Simulation summary

We ran DFT (r2SCAN) on Ta₂MnNi₉ (P4/mmm) and found that its calculated band gap is 0.00 eV.

When Na₃ThF₇ (Cm) is calculated with DFT (r2SCAN), the calculated band gap is 6.69 eV.